With ωB97X-D3(BJ), we obtain for gaseous Mo(iPrCp)2H2⁻ (doublet, anion of: dihydridobis(isopropylcyclopentadienyl)molybdenum) (remark: the ion is at best metastable) an iPrCp-Mo-iPrCp angle of 128 degrees.